According to BEEF-vdW, Ti$_3$S$_2$Se$_4$ (P3m1) (-0.5% biaxial strain in the (0001) plane) has a volume per atom of 22.8 Å3/atom.
At the HISS level, Ag2Ga2GeO6 (C2/m) shows a lowest optical phonon frequency at Γ (imaginary shown as negative) of 64.60 cm-1.
According to Stillinger-Weber (force field), Cd2Hg4STe5 (P3m1) has a volume per atom of 32.1 Å3/atom.
According to MACE-MPA-0 (machine-learned potential), PbCd$_2$SSe$_2$ (P3m1) (remark: without LO-TO splitting) has a maximum zone-center phonon frequency (no LO-TO splitting) of 214 cm-1.